Simulation summary

## MnFe2MgN (space group P4/mmm), +2% equibiaxial strain in (001), other strain components zero
MACE-MPA-0 (machine-learned potential) results
E_strained − E_unstrained: 9.358 meV atom⁻¹
average in-plane normal stress (+ tensile, − compressive): 6.054 GPa

## LuNiGa2 (space group Cmcm)
DFT-r2SCAN results
remark: doubtful: the average over energy may be far from the value at the Fermi level itself, and can even change the other way
DOS within ~0.2 eV of E_F: 0.349 states/eV per atom

## ordered Si0.5Ge0.5O2 (space group I-4), shear strain of +1.8% between the [100] and [001] directions
HSE06+BSE results
binding energy E_bind of the lowest momentum-direct exciton: 1.472 eV
RI at 589 nm (incl. excitons): 1.644

## IrGa2O6 (space group Pnnm), +2% [100] uniaxial strain
MACE-MPA-0 (machine-learned potential) results
mean atomic volume: 11.3 Å^3/atom